First-principles data

formula, system, theory, remark, result
gaseous Zr(OMe)4(SMe2), name: (dimethyl sulfide)tetramethoxozirconium, ωB97M-V without VV10//ωB97X-D3(BJ), not checked against measurements, mean static electronic polarizability ⟨α⟩ 23.8 Å3
titanium substituting for cobalt at the coincidence interface between Si-terminated CoSi2(111) and N-terminated WC-type TaN(0001), "one solute atom per 0.86 nm², matched at 7:12 surface cells, rotated by 10.9°, TaN strained by -2.2% and -2.2%", r2SCAN meta-GGA, "this method missed its lab check; an idealized interface, with no sites tried inside the TaN; a lower structure may exist; the clean interface may be only metastable; the conductor would break within itself first; the fracture surfaces are metastable", "change in ideal work of separation per segregant atom, Rice-Wang thermodynamic model, segregant on the TaN fracture surface (negative if embrittling) -1.12 eV; change in Griffith work of interfacial separation due to the solute, per unit area, solute on the TaN free surface after cleavage -0.21 J/m²"